Calculated properties

Crystal; Functional; Dipole moment [D]; HOMO energy [eV]; Computed HOMO-LUMO gap [eV]; Zero-point energy [kJ/mol]; Standard entropy at 298 K [J/(mol K)]; Harmonic wavenumber of the strongest infrared band [cm-1]
gaseous Se(iPr)2; PBE0-D3(BJ); 1.63; -5.92; 5.71; 494.2; 408; 3038